Simulation summary

B20 ruthenium monosilicide(0 0 1) surface (thickness t = 9.5 Å) was studied in PBE, where its average nearest-neighbor distance equals 2.417 Å, its vertical distance between the film's topmost and bottommost nuclei equals 7.834 Å and its shortest nearest-neighbor distance equals 2.392 Å.
C11b tungsten silicide(1 1 0) surface (thickness t = 9.1 Å) was studied in PBEsol, where its average nearest-neighbor distance equals 2.525 Å, its vertical distance between the film's topmost and bottommost nuclei equals 6.909 Å and its shortest nearest-neighbor distance equals 2.495 Å.
Within PBEsol, Cu3Au-type Pt₃Zn(1 1 1) surface (thickness t = 8.9 Å) is found to have an average nearest-neighbor distance of 2.701 Å, a vertical distance between the film's topmost and bottommost nuclei of 6.810 Å and a shortest nearest-neighbor distance of 2.691 Å.
Within PBE, zinc-blende ZnS(1 1 0) surface (space group #216) (thickness t = 5.8 Å) is found to have an average nearest-neighbor distance of 2.299 Å, a vertical distance between the film's topmost and bottommost nuclei of 4.087 Å and a shortest nearest-neighbor distance of 2.274 Å.
Within r2SCAN+rVV10, a 2D form of boron nitride (space group #187) (thickness 1 layer) is found to have an average nearest-neighbor distance of 1.443 Å, an out-of-plane distance between the outermost atoms of 0.000 Å and an a-axis lattice constant of 2.500 Å.
Within PBE, ditantalum pentoxide(0 1 0) surface (space group #59) (thickness t = 6.6 Å) is found to have an average nearest-neighbor distance of 1.927 Å, a vertical distance between the film's topmost and bottommost nuclei of 4.568 Å and a shortest nearest-neighbor distance of 1.888 Å.
A 2D form of HfZrN₂Cl₂ (space group #160) (2-layer stack) was studied in PBE+D3(BJ), where its average nearest-neighbor distance equals 2.326 Å, its out-of-plane distance between the outermost atoms equals 15.43 Å and its mean layer spacing equals 9.201 Å.
In₂AlN₃(1 0 0) surface (space group #36) (thickness t = 5.1 Å) was studied in PBE, where its average nearest-neighbor distance equals 1.982 Å, its vertical distance between the film's topmost and bottommost nuclei equals 3.225 Å and its shortest nearest-neighbor distance equals 1.922 Å.
MgCd₃SSe₃(11-20) surface (space group #160) (thickness t = 10.6 Å) was studied in PBEsol, where its average nearest-neighbor distance equals 2.537 Å, its vertical distance between the film's topmost and bottommost nuclei equals 9.065 Å and its shortest nearest-neighbor distance equals 2.455 Å.
Within PBE, WGeSi(1 0 0) surface (space group #107) (thickness t = 8.2 Å) is found to have an average nearest-neighbor distance of 2.598 Å, a vertical distance between the film's topmost and bottommost nuclei of 6.787 Å and a shortest nearest-neighbor distance of 2.521 Å.
Ni₂AsBi(11-20) surface (space group #187) (thickness t = 7.6 Å) was studied in r2SCAN, where its average nearest-neighbor distance equals 2.415 Å, its vertical distance between the film's topmost and bottommost nuclei equals 6.243 Å and its shortest nearest-neighbor distance equals 2.308 Å.
The (110) surface of rock-salt SrS (space group Fm-3m) (12.7 Å film) was studied in r2SCAN, where its average nearest-neighbor distance equals 2.934 Å, its vertical distance between the film's topmost and bottommost nuclei equals 10.60 Å and its shortest nearest-neighbor distance equals 2.890 Å.